Calculated properties

crystal; space group; theory; remark; bulk over shear modulus; longitudinal sound speed [km/s]; transverse sound speed [km/s]; mean sound speed [km/s]; Debye temperature [K]; minimum lattice thermal conductivity [W/(m K)]
YScRuSi₂; I4̄m2; r2SCAN; metallic, and in good metals electrons carry most of the heat; 2.30; 6.11; 3.20; 3.58; 406; 1.0
Zr2Rh3Si; R-3m; r2SCAN; metallic, and in good metals electrons carry most of the heat; 2.32; 5.98; 3.13; 3.50; 414; 1.1
BaCaPt; P4/nmm; r2SCAN; metallic, and in good metals electrons carry most of the heat; 3.19; 2.79; 1.31; 1.48; 140; 0.30
HfTa₂AlC₂; P6₃/mmc; r2SCAN; metallic, and in good metals electrons carry most of the heat; 1.40; 5.95; 3.60; 3.98; 495; 1.3
SrVTeO₆; P3̄1c; r2SCAN; -; 2.31; 5.80; 3.04; 3.40; 422; 1.2
BaLaAuTe₃; Cmcm; r²SCAN+rVV10; -; 2.49; 2.91; 1.49; 1.67; 154; 0.32
MgCd₂ZnSe₄; I4̄; r²SCAN+rVV10; -; 3.11; 4.00; 1.90; 2.14; 214; 0.49
Mn₃Pd₃Pt₂; Cmmm; r2SCAN; metallic, and in good metals electrons carry most of the heat; 2.37; 4.62; 2.40; 2.69; 326; 0.87